Calculated properties

Task: estimate the HSE06 ΔSCF on r2SCAN+rVV10 geometries result for a surface F atom (bonded to Hf; 0.5 Å below the adsorbate-free surface's top heavy atom) beside intact adsorbed SiH3(NiPr2) on fluorinated monoclinic HfO2(-111), with 18.3 F per nm² (coverage 0.76 per nm²) (remark: its lab check passed, but had no case like this; the surface is metastable, as it has a lower form; a bond of the surface opens).
Answer: binding energy E$_b$ of the fluorine 1s level with respect to the vacuum level of the surface without adsorbates (calibrated to one measured line) 691.14 eV